Computed values

Q: What does PET-OMat-S (machine-learned potential) give for a neutral Ga-on-In antisite (site 3 of 3) in InGaP2 (P3m1) (36-atom cell, from the pure elements)?
A: The formation energy is -0.47 eV.

Q: What does DFT-PBE give for the (100) surface plane of Al<sub>2</sub>CoNi (No. 139) (8.1 Å thick film)?
A: The work function is 4.82 eV.

Task: estimate the DFT-PBEsol result for Cd substituting for Ga (next to 4 P) in Ga2Al3NP4 (Cm) (1 in 6).
Answer: lattice constant a 12.37 Å, lattice constant b 3.680 Å, lattice constant c 9.179 Å, mean distance from the doped site to its 4 nearest neighbours 2.474 Å and change in volume per atom 1.160 %

Q: What does DFT-PBE give for the (001) surface plane of cubic S<sub>2</sub>Ti (No. 227) (9.6 Å thick film)?
A: The electron affinity is 5.74 eV.

Q: What does DFT-PBEsol give for the (101) surface plane of HfO<sub>4</sub>Ta (No. 123) (11.5 Å thick film)?
A: The mean distance to the nearest neighbour is 2.087 Å, the distance between the film's outermost nuclei is 10.29 Å and the shortest distance between two atoms is 2.014 Å.

Task: estimate the MACE-MPA-0 (machine-learned potential) result for the (11-20) surface plane of C<sub>2</sub>MoSi (No. 156) (7.7 Å thick film).
Answer: surface energy 2.10 J/m2

Q: What does DFT-r2SCAN give for the (11-20) surface of SnSi3 (R3m) (12.2 Å film, hydrogen-capped)?
A: The electron affinity is 3.56 eV.

Q: What does RPBE give for WMo3N4 (P-3m1)?
A: The density of states within about 0.4 eV of the Fermi level is 0.425 states/eV per atom.